Simulation summary

CuCoSnS4 (Imma), Sb_Co, substituted fraction x = 1/4 by DFT-r2SCAN (remark: doubtful: the moment doesn't fit the electron count, so bands are partly filled on this k-mesh) → calculated electronic gap between occupied and empty levels 0.000 eV
KGaCr2O8 (C2/m), neutral O vacancy (site 1 of 3), 36-atom cell by DFT-HSE06 → calculated electronic gap between occupied and empty levels 2.021 eV, cell spin magnetic moment 2 μB
Si2Se, neutral Si_Se in a sheet, simulation box of 24 atoms by DFT (LDA) → calculated electronic gap between occupied and empty levels 0.171 eV
InGa7As8 (Pm), neutral As vacancy (site 8 of 8), 32-atom cell by optPBE-vdW → calculated electronic gap between occupied and empty levels 0.000 eV
In2GaAlN4 (Amm2), O substituting for N (next to 2 Ga and 2 In), 12.5% O by DFT (LDA) → calculated electronic gap between occupied and empty levels 0.000 eV
SrAu4Sn (F-43m), Li substituting for Au, 1 in 16 by HISS → calculated electronic gap between occupied and empty levels 0.000 eV
BaTiN2 (P4/nmm), Ti-site vanadium, substituted fraction x = 1/8 by HISS → calculated electronic gap between occupied and empty levels 2.389 eV, cell spin magnetic moment 1 μB, largest local magnetic moment (spin contribution) 0.806 μB
stannite Cu2HgGeS4 (I-42m), Bi_Cu, substituted fraction x = 1/8 by DFT-PBEsol → calculated electronic gap between occupied and empty levels 0.000 eV
MgGeP2 (P-4m2), Sb_P, substituted fraction x = 1/16 by DFT-r2SCAN → calculated electronic gap between occupied and empty levels 0.144 eV
beta-B3Si, Fe_Si (site 1 of 2), substituted fraction x = 1/8 by GW (G0W0 from r²SCAN) → calculated electronic gap between occupied and empty levels 0.083 eV
In3GaAs4 (Amm2), Ge_Ga, substituted fraction x = 1/4 by DFT (LDA) → calculated electronic gap between occupied and empty levels 0.000 eV
ZrTi4S10 (P-3m1), neutral O interstitial, 45-atom cell by r²SCAN+D3(BJ) (remark: doubtful) → calculated electronic gap between occupied and empty levels 0.124 eV
Cd4Hg4S5Te3 (Pm) by HSE03 → calculated electronic gap between occupied and empty levels 0.000 eV
rocksaline MgMoN2, In_Mo, substituted fraction x = 1/8 by BLYP → calculated electronic gap between occupied and empty levels 0.000 eV
InGa2AlSb4 (P-4m2) by PBEsol+D3(BJ) → calculated electronic gap between occupied and empty levels 0.041 eV
Sc3In2Al3N8 (R3m), Zr_Sc (site 3 of 3), doped with 16.7% zirconium by EV93 → calculated electronic gap between occupied and empty levels 0.000 eV
La2Ni2O5 (C2/c), S_O (4-fold site), substituted fraction x = 1/20 by BEEF-vdW (remark: doubtful: the moment doesn't fit the electron count, so bands are partly filled on this k-mesh) → calculated electronic gap between occupied and empty levels 0.000 eV
In3GaP2Sb2 (P3m1), Sn_In (next to 3 P and 1 Sb), doped with 16.7% tin by PBE0 → calculated electronic gap between occupied and empty levels 0.000 eV
BaPt (P63/mmc), Al substituting for Pt, 25% Al by revPBE0 (remark: doubtful: the moment doesn't fit the electron count, so bands are partly filled on this k-mesh) → calculated electronic gap between occupied and empty levels 0.000 eV, cell spin magnetic moment 0.778 μB, largest local magnetic moment (spin contribution) 0.102 μB
Ta2Nb6AsP7 (Amm2), neutral P_i, simulation box of 32 atoms by DFT-r2SCAN → calculated electronic gap between occupied and empty levels 0.000 eV
Ga4BAs5 (R3m), neutral V_Ga (site 1 of 4), simulation box of 40 atoms by DFT-HSE06 → calculated electronic gap between occupied and empty levels 0.000 eV
Al5As3Sb2 (R3m), neutral V_As (site 2 of 3), simulation box of 40 atoms by DFT-HSE06 → calculated electronic gap between occupied and empty levels 0.000 eV
γ-GaSe (R3m), Zr_Ga (site 1 of 2), substituted fraction x = 1/14 by HSE06+D3(BJ) → calculated electronic gap between occupied and empty levels 0.759 eV, cell spin magnetic moment 1 μB, largest local magnetic moment (spin contribution) 0.589 μB
As2Se5 (Fdd2), P substituting for Se (next to 1 As and 1 Se), 1 in 20 by DFT-HSE06 → calculated electronic gap between occupied and empty levels 1.503 eV
TaP (I41md), Sc_Ta, substituted fraction x = 1/18 by DFT (LDA) → calculated electronic gap between occupied and empty levels 0.000 eV
Ga4NP2As (P-4m2), neutral V_As, simulation box of 32 atoms by DFT-PBEsol → calculated electronic gap between occupied and empty levels 0.000 eV
ZrTe5 (Cmcm), Cl_Te (next to 4 Te and 2 Zr), substituted fraction x = 1/30 by vdW-DF3-opt2 → calculated electronic gap between occupied and empty levels 0.000 eV
SnSi5C6 (Pmm2), neutral Si_C (site 1 of 4), simulation box of 48 atoms by DFT-PBEsol → calculated electronic gap between occupied and empty levels 0.024 eV
y-Y2Si2O7, Ge_O (site 3 of 5), substituted fraction x = 1/28 by DSH → calculated electronic gap between occupied and empty levels 3.322 eV
InGaSe2 (P3m1), neutral V_Ga (site 2 of 2), simulation box of 32 atoms by rev-vdW-DF2 (remark: doubtful: the moment doesn't fit the electron count, so bands are partly filled on this k-mesh) → calculated electronic gap between occupied and empty levels 0.000 eV
LiInSe2 (I41/amd), Cl_Se, substituted fraction x = 1/16 by DFT-PBEsol → calculated electronic gap between occupied and empty levels 0.000 eV
In3GaAsSb3 (R3m), Si_In (next to 3 As and 1 Sb), substituted fraction x = 1/12 by DFT-HSE06 → calculated electronic gap between occupied and empty levels 0.000 eV